DFT results

| compound | symmetry | case | theory | CBM depth below vacuum [eV] |
|---|---|---|---|---|
| rhombohedral MgZnO2(11-20) | R-3m | MgZnO2 termination above MgZnO2, from the bulk band edges | r2SCAN | 2.22 |